DFT results

DLPNO-CCSD(T)/CBS//B3LYP-D4 plus ωB97M-V/SMD solvation run on aqueous cleavage of the Si-As bond of SiH2(OH)-AsH2 (a cluster model of arsenic-doped silicon) by water, 3 further explicit waters, in pure water, direct path with no adduct (remark: this method missed its lab check) finished: Gibbs free energy barrier at 25 °C (largest rise from the reactants or any preceding minimum) = 84.5 kJ mol⁻¹, lg(k/s⁻¹) per bond from Eyring theory in pure H2O at 25 °C = -2.0